Calculated properties

According to r2SCAN+rVV10, PtGeSeS2 (space group C2/m) has a mean on site force constant (Pt) of 238 N/m, a mean on site force constant (Ge) of 239 N/m, a mean on site force constant (Se) of 182 N/m and a mean on site force constant (S) of 167 N/m.